{"compound": "trigonal LiNbO₃", "method": "PBE", "remark": "doubtful: it includes the strain energy of another functional's geometry", "E_form [eV atom⁻¹]": -2.5, "observed": "formation enthalpy -1365.2 kJ/mol (hexagonal, 298 K)"}
{"compound": "orthorhombic ScTi₃N₄ (scandium titanium nitride)", "space_group": "Cmmm", "method": "PBEsol", "E_form [eV atom⁻¹]": -2.0}